Calculated properties

- wadeite-type K2TiSi3O9: GW (G0W0@r²SCAN) computed band-gap energy 6.5 eV
- Ca2BiMnO6 (P2_1/c, No. 14): HSE06 computed band-gap energy 0.0 eV
- Hf3Sn (I4/mmm, No. 139): BEEF-vdW computed band-gap energy 0.0 eV
- Al2GeO5 (Pnnm, No. 58): HSE06 computed band-gap energy 5.7 eV